Simulation summary

Li$_{15}$Mn$_4$O$_{13}$P$_7$ [P$\bar{4}$2m]
functional: HSE
largest local moment: 4.15 μ_B
μ$_{0M}$: 0.00 T
ferromagnetic stabilization energy relative to the lowest competing magnetic order: -388 meV per magnetic atom

Sc$_3$FeO$_6$ [Ia$\bar{3}$]
functional: r2SCAN+U
E$_f$: -3.36 eV atom⁻¹

CoMg$_2$Se$_3$ [Imm2]
functional: r2SCAN+rVV10
crystallographic density D$_x$: 3.90 g/cc
formation energy ΔE$_{cp}$ relative to the most competing phases: 63 meV/atom
atomisation energy per atom: 3.81 eV atom⁻¹

FeGeS$_2$ [Pmn2$_1$]
functional: r2SCAN+rVV10
E$_f$: -0.36 eV atom⁻¹

Bi2ZnZrO6 [P21]
functional: r2SCAN+rVV10
E$_f$: -2.07 eV atom⁻¹

Co$_2$UB [Cmcm]
functional: r²SCAN
E$_f$: -0.11 eV atom⁻¹

Hf3V2O8 [P2/c]
functional: r²SCAN
magnetic moment: 0.00 μ_B/atom

Mn2Rh4SnGe [P4/mmm], (100) surface
functional: r²SCAN
specific surface energy: 1.54 J m-2

RuAlO$_3$ [P2$_1$2$_1$2]
functional: r²SCAN
average volume per atom: 9.2 Å^3/atom

CuSrS$_2$O$_6$ [P$\bar{1}$]
functional: r²SCAN
crystallographic density D$_x$: 3.78 g/cc
formation energy ΔE$_{cp}$ relative to the most competing phases: 50 meV/atom
atomisation energy per atom: 4.66 eV atom⁻¹

W$_6$Ag$_2$O$_{19}$ [Cmc2$_1$]
functional: HSE
average volume per atom: 13.7 Å^3/atom

Mo7C2 [P21]
functional: r²SCAN
crystallographic density D$_x$: 9.43 g/cc
formation energy ΔE$_{cp}$ relative to the most competing phases: 138 meV/atom
atomisation energy per atom: 6.02 eV atom⁻¹
D(E$_F$): 0.59 per eV per atom

Ru$_3$LuB$_2$ [P6/mmm]
functional: r²SCAN
magnetic moment: 0.00 μ_B/atom

manganese ditelluride [Pnnm]
functional: r²SCAN
E$_f$: -0.38 eV atom⁻¹
measured: MnTe2 (Pa-3): formation enthalpy -30 kcal/mol (298 K)

MgNi5As4 [C2]
functional: r2SCAN+rVV10
crystallographic density D$_x$: 7.34 g/cc
formation energy ΔE$_{cp}$ relative to the most competing phases: 77 meV/atom
atomisation energy per atom: 4.17 eV atom⁻¹
D(E$_F$): 0.41 per eV per atom

WRuO$_5$ [Pnna]
functional: r2SCAN+rVV10
average volume per atom: 11.0 Å^3/atom

copper monoxide [P4$_2$/mmc]
functional: r²SCAN
largest local moment: 0.58 μ_B
μ$_{0M}$: 0.00 T
ferromagnetic stabilization energy relative to the lowest competing magnetic order: -39 meV per magnetic atom
measured: CuO (C2/c): ordered moment 0.6 μB (for Cu, approximate)

ScAg$_3$O$_3$ [P$\bar{1}$]
functional: r²SCAN
average volume per atom: 14.2 Å^3/atom

MoNi$_6$O$_9$ [R$\bar{3}$]
functional: r2SCAN+U
E$_f$: -1.31 eV atom⁻¹

NiSbO$_5$P [P2$_1$/c]
functional: r2SCAN+U+rVV10
average volume per atom: 12.1 Å^3/atom

Co$_4$Nb$_8$C$_9$ [C2/m]
functional: GGA-PBEsol
E$_f$: -0.41 eV atom⁻¹

CaPtGa2O5 [Pccn]
functional: r²SCAN
average volume per atom: 12.1 Å^3/atom

AlNi$_{18}$O$_{38}$ [P$\bar{3}$]
functional: r2SCAN, from the Fermi surface
directionally averaged Drude plasma energy: 0.57 eV

Co$_3$MnV$_2$Si$_2$(321) slab [Pn$\bar{3}$m]
functional: r²SCAN
specific surface energy: 2.58 J m-2